hydroxylated α-Al2O3 (0001) facet with bridge-bonded OH at a surface concentration of 15.3/nm², Al atom (in C3H9Al, which has no bond to the surface; bonded to 3 C) of the adsorbed product of the step O-SiMe3* + Al2Me6 → O-Al2Me5* + SiMe4 (earlier: SiMe3(NMe2) binds at O-H and loses NMe2 as HNMe2), at a coverage of 0.73/nm²
functional: r2SCAN ΔSCF on r2SCAN+rVV10 geometries
remark: its lab check passed, but had no case like this; its calibration, in a metal, may not carry over; the product may have lower forms
E_B(Al 2p3/2) (adsorbate-free surface E_vac = 0, calibrated to one experimental line): 77.24 eV